rhombohedral barium titanate [R3m], cobalt at an interstitial site, at the chemical-potential limit giving the lowest formation energy, Δμ(Co) = 0 eV (elemental reference)
functional: r2SCAN with HSE06 band edges
remark: a lower state may be missing; not checked against measurements
formation energy with Fermi level at valence band top (charge +5): -4.20 eV
formation energy with Fermi level at valence band top (charge +4): -4.62 eV
formation energy with Fermi level at valence band top (charge +3): -3.84 eV
formation energy with Fermi level at valence band top (charge +2): -1.96 eV
formation energy with Fermi level at valence band top (charge +1): 0.93 eV
formation energy with Fermi level at valence band top (charge -1): 8.39 eV

reaction NiCp2* → Ni(cyclo[CCHCHCHCH])(Cp)* + H* on Ni/Si-terminated NiSi(111) precovered with 7.8 Ni per nm², simulation cell of 1.54 nm² in the surface plane
functional: RPBE//rev-vdW-DF2
remark: the barrier may be far too high, as the path may not begin at the reactant's lowest pose; it binds differently on the clean surface
energy of the transition state less that on the clean surface, both relative to the gas: -0.56 eV

cubic rhodium [Fm-3m], tensile axis ∥ [211], all other σij = 0
functional: DFT (r2SCAN)
remark: run without spin, though a magnetic state lies lower at the highest stress
lowest phonon frequency (over a small supercell's wavevectors without the translations, negative if imaginary, at 7.5% tensile strain): 0.81 THz

amorphous indium gallium oxide with an atomic In:Ga ratio of 2:1, O atom (bonded to 3 In and 1 Ga; to 3 In and 2 Ga without the defect; 2.93 Å from the defect) at an O vacancy (charge +2; the missing O was bonded to 3 Ga; nearest metals Ga at 2.2 Å, Ga at 2.5 Å, Ga at 2.6 Å, Ga at 2.8 Å and Ga at 3.1 Å)
functional: LAK on r2SCAN geometries
remark: such values missed their lab check; a learned potential made the glass; the structure isn't a minimum in HSE06
quadrupole coupling C_Q of ¹⁷O: 2.25 MHz

antipolar orthorhombic (Pbca) Hf0.5Zr0.5O2, clamped to the polar phase's (011) plane at +2% biaxial strain, in its own lowest orientation, one quasi-random Hf16Zr16O64 cell
functional: r2SCAN+rVV10
remark: not checked against measurements
energy relative to the polar Pca21 film: -4.9 meV per formula unit

N on O's site in amorphous In-Ga-Zn oxide (In:Ga:Zn = 2:3:1), mean over sites
functional: HSE06 (relaxed in HSE06)
remark: a learned potential made the glass; not checked against measurements, and a related check on crystals missed
effective correlation energy U: -0.36 eV

Si0.5Ge0.5(100)-(2×1), with one F on each dimer atom, etch step F2(g) → F (on a further Si and a further Ge) + F (on the site's own Ge), with the surface's Si-Ge parted (the first reaction of F2 near the Ge-Ge back bond of (*Ge)GeF3; once the site has reacted with 2 F2), 1.22 nm² cell
functional: RPBE//r2SCAN+rVV10
remark: not checked against measurements; one random arrangement of the alloy
adsorption energy before reaction (negative if bound): 0.16 eV
reaction energy (from the separated reactants to the product): -5.03 eV

gas-phase conversion of MoO₂I₂ to MoO₂(SiCl₃)I via silylation by Si₂Cl₆ with release of SiCl₃I
functional: ωB97X-D3(BJ)
activation entropy at 298 K and 1 bar (from separated reactants, singlet path): -202.5 J/(mol K)
zero-point contribution to the activation enthalpy (from separated reactants, singlet path): 1.5 kJ/mol

first transition state in the aqueous oxidation of the Si-Ge bond of SiH(OH)2-GeH3 (a cluster model of SiGe) by H2O2 with HF, 3 further explicit waters, etchant at 1 mol/L, its parts already together, multistep oxidation; at this point: Si-O forms and H transfer
functional: B3LYP-D4/C-PCM
Si-Ge distance (bond to the leaving group): 2.388 Å
magnitude of the imaginary frequency: 135 cm-1
Si-O distance (forming bond): 2.068 Å
angle between the forming bond and the bond to the leaving group: 90 degrees

ferroelectric orthorhombic hafnium oxide, oxygen interstitial adjacent to an oxygen interstitial, charge -1, spin 1/2, about C1 symmetry, nucleus: O with 1 O at 2.01 Å and 3 Hf at 2.05 to 2.47 Å, part of the defect and with the most spin
functional: hybrid DFT (HSE06)
remark: this charge is never the stable one; the electron may be partly the host's own
net p spin on the atom (in its PAW sphere): 0.475 electrons

α-cristobalite SiO2(101) with 4.9 single silanols per nm², band of the symmetric C-H stretch of CH3 bonded to C (2 modes per cell) at the reacting site after the step O-H* + Hf(MeCp)2Me(OMe) → O-Hf(MeCp)2Me* + MeOH, 1.6 nm² cell
functional: r2SCAN+rVV10
remark: such values missed their lab check in r2SCAN+rVV10; the product may have lower forms
harmonic wavenumber (intensity-weighted mean): 3014 cm-1
anharmonic wavenumber (Morse estimate): 2884 cm-1
harmonic wavenumber with D in place of H: 2169 cm-1

Mg substituting for Si at the (113) twin boundary in C54 TiSi2, 2.79 solute atoms per nm², with a the shortest axis and c the longest
functional: DFT (r2SCAN)
shortest Mg-Si distance: 2.75 Å
shortest Mg-Ti distance: 2.84 Å
Bader charge of the Mg solute: 1.55 e
expansion normal to the boundary, relative to the clean one: 0.11 Å